the gas-phase dissociation MoO2Cl → MoO2 + Cl; ωB97M-V//ωB97X-D3(BJ) (remark: not checked against measurements); bond dissociation energy at 0 K 4.53 eV
gas-phase dissociation SiHMe3 → SiMe3 + H; B2GP-PLYP-D3(BJ)//ωB97X-D3(BJ) (remark: not checked against measurements); bond dissociation energy at 0 K 3.92 eV